β-gallium sesquioxide, gold substitutional on gallium, 6-fold O-coordinated Ga site, mean distance 2.00 Å, total magnetic moment 0 μB for q = 0 and 1 μB for q = -1
functional: DFT-r2SCAN
remark: this method missed its lab check
transition level above valence band (0/-1): 2.42 eV
transition level below conduction band (0/-1): 0.60 eV

alpha-Al2O3 (R-3c), As on Al's site, net spin 0 μB at charge 0 and 1 μB at charge -1
functional: DFT-r2SCAN
remark: this method missed its lab check
transition level above valence band (0/-1): 5.23 eV
transition level below conduction band (0/-1): 1.92 eV

hafnium zirconate (HfZrO4) (Pc, no. 7), defect pair of hydrogen at an interstitial site and a carbon substitutional on oxygen, O site, 2 Hf + 2 Zr neighbours at a mean 2.19 Å, net moment 1 μB at charge 0 and 0 μB at charge -1, metastable form at charge 0
functional: HISS
remark: one charge is never the lowest (negative U); this method missed its lab check
transition level above valence band (0/-1): 3.13 eV
transition level below conduction band (0/-1): 3.37 eV

diamond cubic Si (Fd-3m), Al on Si's site next to B on Si's site, net spin 1 μB at charge -1 and 0 μB at charge -2
functional: HISS
remark: the pair isn't bound at some charges; this method missed its lab check
transition level above valence band (-1/-2): 0.65 eV
transition level below conduction band (-1/-2): 0.77 eV

4H-carborundum, defect pair of a carbon-site vacancy and a sulfur substitutional on carbon, most stable configuration of each charge state
functional: DD-r2SCAN
remark: not checked against measurements
transition level above valence band (+2/+1): 1.65 eV
pressure coefficient of the transition level's height above the valence band (+2/+1): -2 meV/GPa
pressure coefficient of the transition level's depth below the conduction band (+2/+1): 5 meV/GPa

cubic GaAl3P4 (P-43m, no. 215), tungsten substitutional on gallium, ordered alloy
functional: DD-RSH-CAM
remark: spin-orbit coupling matters here, and is left out; less sure for a partly filled d or f shell
transition level above valence band (+1/0): 1.61 eV
transition level below conduction band (+1/0): 0.85 eV
transition level above valence band (0/-1): 2.15 eV
transition level below conduction band (0/-1): 0.32 eV

monoclinic ZrO2 (P21/c), Ir on Zr's site, net spin 1 μB at charge -2 and 0 μB at charge -3
functional: DD-r2SCAN
remark: one charge is never the lowest (negative U)
transition level above valence band (-2/-3): 4.40 eV
transition level below conduction band (-2/-3): 1.61 eV

wurtzite aluminium nitride, defect pair of a nitrogen-site vacancy and a silicon substitutional on aluminum, total spin moment of 1 μB in the -1 charge state and 0 μB in the -2 charge state, with a metastable structure in the -2 charge state
functional: DFT-HSE06
remark: one charge is never the lowest (negative U)
transition level above valence band (-1/-2): 5.33 eV
transition level below conduction band (-1/-2): 0.26 eV

rutile tin(IV) oxide (P42/mnm, no. 136), defect pair of an indium substitutional on tin and a fluorine substitutional on oxygen, most stable configuration of each charge state
functional: DD-r2SCAN
remark: not checked against measurements
transition level above valence band (+1/0): 0.87 eV
pressure coefficient of the transition level's height above the valence band (+1/0): -7 meV/GPa
pressure coefficient of the transition level's depth below the conduction band (+1/0): 61 meV/GPa